First-principles data

Task: estimate the HSE06 result for Al5GaSi6P6 (Cm).
Answer: energy of mixing from AlSiP and GaSiP in the R3m structure -2.537 meV/atom